Calculated properties

Formula & Space group & System & Functional & Remark & Vacuum work function [eV] \\
\hline
tetragonal Co4Fe5Ni(110) & P4/m, no. 83 & 8.8 Å thin film & HSEsol & - & 4.1 \\
trigonal IrPdRh(10-10) & P-3m1, no. 164 & 4.7 Å thin film & GGA-PBEsol & - & 5.3 \\
trigonal Au6Bi2Ge(0001) & P-3m1, no. 164 & 5.8 Å thin film & GGA-PBEsol & - & 4.9 \\
tetragonal Sr4Zn(101) & I4/m, no. 87 & 14.9 Å thin film & GGA-PBEsol & - & 2.5 \\
cubic AgMgPdZr(110) & F-43m, no. 216 & 18.6 Å thin film & DFT-LDA & - & 4.1 \\
tetragonal AsAuZr4(101) & P4/mcc, no. 124 & 6.3 Å thin film & r²SCAN+SOC & - & 3.6 \\
trigonal CCrMo(11-20) & P3m1, no. 156 & 5.9 Å thin film & GGA-PBEsol & - & 4.2 \\
trigonal Fe2Ga2S5 & P-3m1, no. 164 & atomically thin sheet, thickness 1 layer & rVV10 & not the ground state & 4.5 \\